DFT results

Compound & Symmetry & Theory & Theoretical band gap [eV] \\
\hline
K2Na2Hg3MoS8 & P2 & HSE06 & 1.70 \\